DFT results

Compound & Symmetry & Case & Theory & Remark & Result & observed \\
\hline
(100)-oriented YInN2 surface & P4/nmm & thickness t = 6.9 Å & HSE06@PBE & - & E_vac − E_CBM 3.5 eV & - \\
BiSbSeTe2 & C2/m & free-standing 2D crystal, 1 ML & r2SCAN+D3(BJ) & doubtful & hole effective mass (harmonic mean over directions) 0.268 m₀ & - \\
MgIn & P4/mmm & (110) surface, 4.6 Å film & DFT (PBEsol) & - & workfunction 3.8 eV & - \\
ZrSiO4 & C2 & - & DFT (PBEsol) & - & ρ_calc 3.113 g/cc; mean nearest-neighbour (NN) spacing 1.770 Å; a 9.653 Å; unit-cell edge length b 4.176 Å; unit-cell parameter c 9.739 Å; β (conventional cell) 94.98 degrees & ZrSiO4 (zircon, I41/amd): density 4.7 g/cm³ (mineral) \\
PdNb2S6 & C2/m & free-standing 2D crystal, 1 ML & rev-vdW-DF2 & - & workfunction 5.8 eV & - \\
K4Sb2O5 & Amm2 & - & optB88-vdW & - & cell volume per atom 21 A^3/atom & - \\
ordered Al0.5In0.25Ga0.25P & Pm & - & SCAN & - & ΔE_mix vs. Pm In3GaP4 and Pm Al3GaP4 8.018 meV atom⁻¹ & - \\
GaBSb2 & P3m1 & silicon on the boron site (SiB) (site 1 of 2), 1 of 18 replaced & DFT (PBEsol) & - & a 3.994 Å; unit-cell parameter c 13.34 Å; mean dopant-site bond length (CN = 4) 2.640 Å; volume change per atom 1.214 % & - \\